Simulation summary

When RbKSrCr2O8 [R3m] (+1.5% biaxial strain in the (0001) plane) is calculated with HLE16, the calculated minimum direct band gap is 2.931 eV.
When cubic BaBr6Ge [Fm-3m] is calculated with SOGGA, the electron band mass is 0.41 m_0.
When L12 AgCu3 is calculated with OFR2, the volume is 12.7 Å³ per atom.
When β-SeSn ((001)-plane biaxial strain: +3%, cell clamped out of plane) is calculated with rVV10, the strain-induced change in total energy is 10.52 meV/atom and the avg. in-plane stress (+ = tension) is 1.819 GPa.
When monoclinic Mg2PbTe4Zn [Pm] (+1.5% uniaxial deformation along [100], cell otherwise fixed) is calculated with r2SCAN, the calculated minimum direct band gap is 1.796 eV.
When monoclinic Ge4Ni3Pt3 [Cm] is calculated with r2SCAN, the density of states within about 0.2 eV of the Fermi energy is 0.421 states/eV per atom.
We ran PET-OMat-S (machine-learned potential) on orthorhombic Be2Cd3Te5 [Imm2] and found that its bulk modulus B is 42 GPa.
We ran SevenNet-l3i5 (machine-learned potential) on cubic PtRe3 [Pm-3m] and found that its ΔHf is -0.03 eV/atom.
We ran HSE06 on tetragonal RuScZn5 [P4/mmm] ((001)-plane biaxial strain: -2.4%) and found that its density of states within about 0.2 eV of the Fermi energy is 0.496 states/eV per atom, its strain-induced change in total energy is 4.504 meV/atom and its avg. in-plane stress (+ = tension) is -1.637 GPa.
When trigonal BaPb2Te3 [P-3m1] ((0001)-plane biaxial strain: +0.5%) is calculated with rMS-RPBEl, the directionally averaged hole effective mass (harmonic mean) is 0.356 m_0, the strain-induced change in total energy is 0.232 meV/atom and the avg. in-plane stress (+ = tension) is 0.237 GPa.
When orthorhombic C2Cl4N3P [Cmcm] ((010)-plane biaxial strain: +1.5%) is calculated with HSE06+D3, the calculated minimum direct band gap is 4.979 eV, the strain-induced change in total energy is 0.121 meV/atom and the avg. in-plane stress (+ = tension) is 0.168 GPa.
When tetragonal As4CaIr4La [P4/mmm] ((001)-plane biaxial strain: +3%) is calculated with PBEsol, the volume is 19.1 Å³ per atom.
We ran PBEsol on orthorhombic CoGdPbSi2 [Fmm2] and found that its total magnetic moment per atom is 1.37 μ_B/atom.
When orthorhombic Li2SiTe3 [Imm2] is calculated with LDA, the ΔHf is -0.48 eV/atom.
We ran MACE-MPA-0 (machine-learned potential) on trigonal Al2OTi6 [P-3m1] and found that its wavenumber of the lowest-lying optical phonon at the Brillouin zone centre (negative if imaginary) is 112.3 cm^-1.
When orthorhombic BrCs2I5K4 [Amm2] (applied [001]–[010] shear of +5.4%) is calculated with HISS+SOC, the electron band mass is 0.37 m_0.